Crystal, Symmetry, Functional, Fractional change in magnetic moment per fractional change in volume, Bulk modulus [GPa]
WCo3Al2, "P4/mmm, No. 123", r²SCAN, 3.78, 177
SrCoZnGa2, P4/mmm, r²SCAN, 0.80, 72.9
ScNi5P2, "Immm, No. 71", r²SCAN, 3.31, 185
Fe3Rh4, I4/mmm, r²SCAN, 0.37, 212
MgCoRuGe, "F-43m, No. 216", r²SCAN, 4.21, 154
CrRu5, "Amm2, No. 38", r²SCAN, 3.09, 285
TiCoIn, "P-62m, No. 189", r²SCAN, 2.58, 129
LaFeAl4, Pmma, r²SCAN, 2.25, 79.6
VFePt6, "P4/mmm, No. 123", r²SCAN, 0.46, 253
CaMn4P2, "Cmmm, No. 65", r²SCAN, 0.71, 67.0
Mn2FeSi, "F-43m, No. 216", r²SCAN, 2.56, 135
HfCo4Ir, "F-43m, No. 216", r²SCAN, 0.68, 223
ordered CoAs0.5P0.5, "P21/m, No. 11", r²SCAN, 1.99, 175
NiTi4S8, C2/m, r²SCAN, 2.57, 62.7
Ca2Fe2CP2, "C2/m, No. 12", r²SCAN, 2.84, 70.3
ScTiNb, "P4/nmm, No. 129", r²SCAN, 2.12, 86.7